First-principles data

Crystal  Space group  Case  Functional  Remark  Specific surface energy [J m⁻²]
GaFe5Mn2N8(1 0 0) slab  I-4m2, tetragonal  -  DFT (r2SCAN)  -  1.54
CuKTe(10-10) slab  P6_3/mmc, hexagonal  -  r²SCAN+rVV10  -  0.52
FeLiSe2(01-12) slab  P3m1, trigonal  -  DFT (r2SCAN)  perhaps lowered by a distortion  0.26
BaCrS2  P4/nmm  (110) surface  DFT (r2SCAN)  -  0.59